Simulation summary

InAlSb2 (R3m), at 2 GPa
functional: HSE06@PBE
calculated smallest direct gap: 1.077 eV

tetragonal Ca2TiSnO6 (P4/mmm, No. 123), under an applied pressure of 12 GPa
functional: DFT-PBE
calculated smallest direct gap: 2.618 eV

cubic Si3C5 (P-43m, No. 215)
functional: DFT-r2SCAN
calculated smallest direct gap: 1.764 eV

monoclinic Ga2AlBAs4 (Pm, No. 6), under an applied pressure of 6 GPa
functional: HSE06@PBE
calculated smallest direct gap: 1.292 eV